Calculated properties

compound & symmetry & method & result \\
\hline
GaInAuCuTe4 & I-4 & HSE06+D3 & E_form -0.28 eV atom⁻¹ \\
MoYB3 & P2_1/m & r2SCAN & shear modulus G 162 GPa; modulus of elasticity 385 GPa \\